{"formula": "K3LiI4", "sg": "R3m", "xc": "r²SCAN+rVV10", "E_form [eV/atom]": -1.6}
{"formula": "PbZnGeSe4", "sg": "I222, #23", "xc": "DFT (r2SCAN)", "E_form [eV/atom]": -0.5}
{"formula": "Ni3P", "sg": "Pnma", "observed": "Ni3P (I-4): formation enthalpy -50.2 kcal/mol (298 K)", "xc": "DFT (PBEsol)", "E_form [eV/atom]": -0.5}
{"formula": "Pr2ScIrO6", "sg": "P21/c, #14", "xc": "DFT (r2SCAN)", "E_form [eV/atom]": -3.0}
{"formula": "ThGeTe4", "sg": "P4mm", "xc": "r²SCAN+D4", "E_form [eV/atom]": -0.7}
{"formula": "Cu7Al2Sn", "sg": "Amm2, #38", "xc": "DFT (r2SCAN)", "E_form [eV/atom]": -0.1}
{"formula": "Hf2BeSi", "sg": "Pmn21", "xc": "DFT (r2SCAN)", "E_form [eV/atom]": -0.7}
{"formula": "Ba2Sr2SnTe5", "sg": "Imm2, #44", "xc": "r²SCAN+rVV10", "E_form [eV/atom]": -1.7}
{"formula": "ordered Hf0.75Zr0.25H", "sg": "Cmmm, #65", "xc": "DFT (r2SCAN)", "E_form [eV/atom]": -0.5}
{"formula": "K2CdSn", "sg": "Cmcm, #63", "xc": "r²SCAN+rVV10", "E_form [eV/atom]": -0.3}
{"formula": "Sr3OI3Cl", "sg": "P21/m, #11", "xc": "r²SCAN+rVV10", "E_form [eV/atom]": -2.3}
{"formula": "BiI2Cl", "sg": "Imm2, #44", "xc": "DFT (r2SCAN)", "E_form [eV/atom]": -0.7}
{"formula": "TbPd2Bi", "sg": "Fm-3m, #225", "xc": "DFT (r2SCAN)", "E_form [eV/atom]": -0.8}
{"formula": "BaSn(BO3)2", "sg": "Pa-3, #205", "xc": "r²SCAN+rVV10", "E_form [eV/atom]": -2.6}
{"formula": "Ca2ThS3", "sg": "C2/m", "xc": "DFT (r2SCAN)", "E_form [eV/atom]": -2.2}
{"formula": "Sc2Ti2O7", "sg": "C2/m, #12", "xc": "DFT (r2SCAN)", "E_form [eV/atom]": -3.6}
{"formula": "Tl2(IO3)I", "sg": "C2/m, #12", "xc": "r²SCAN+rVV10", "E_form [eV/atom]": -0.6}
{"formula": "NbRhSb", "sg": "Pnma", "xc": "DFT (r2SCAN)", "E_form [eV/atom]": -0.4}
{"formula": "Ta2HSe4", "sg": "R3m, #160", "xc": "DFT (r2SCAN)", "E_form [eV/atom]": -0.9}
{"formula": "RbTaB2O6", "sg": "Pmn21", "xc": "DFT (r2SCAN)", "E_form [eV/atom]": -2.8}
{"formula": "TlMnF4·H2O", "sg": "C2/c, #15", "xc": "r²SCAN+U", "E_form [eV/atom]": -2.1}
{"formula": "AgBi(IO3)4", "sg": "Cc, #9", "xc": "r²SCAN+rVV10", "E_form [eV/atom]": -0.5}
{"formula": "Li3Sn2Cl7", "sg": "Cm, #8", "xc": "DFT (PBEsol)", "E_form [eV/atom]": -1.5}
{"formula": "Rb2LiAlF6", "sg": "Fm-3m, #225", "xc": "DFT (r2SCAN)", "E_form [eV/atom]": -3.4}
{"formula": "Al(NH3)2Br3", "sg": "C2/m, #12", "xc": "HSE06+D3", "E_form [eV/atom]": -0.8}
{"formula": "CaAgI3", "sg": "R-3c, #167", "xc": "r²SCAN+rVV10", "E_form [eV/atom]": -1.2}
{"formula": "Ac2IrHg", "sg": "R3m, #160", "xc": "DFT (r2SCAN)", "E_form [eV/atom]": -0.5}
{"formula": "LiAgGa2S4", "sg": "I-4", "xc": "DFT (r2SCAN)", "E_form [eV/atom]": -0.9}
{"formula": "LiCaAlN2", "sg": "P21/c", "xc": "DFT (r2SCAN)", "E_form [eV/atom]": -1.2}
{"formula": "SmTc2Ge2", "sg": "I4/mmm, #139", "xc": "DFT (r2SCAN)", "E_form [eV/atom]": -0.5}
{"formula": "ordered ZnSe0.5S1.5", "sg": "P21, #4", "xc": "DFT (r2SCAN)", "E_form [eV/atom]": -0.5}
{"formula": "aluminium trichloride", "sg": "C2/m, #12", "observed": "formation enthalpy -706 kJ/mol (298 K)", "xc": "rev-vdW-DF2", "E_form [eV/atom]": -1.7}